Simulation summary

IrKS₂ (space group P3̄m1) by TM → hole mass (harmonic mean over directions) 0.963 m_e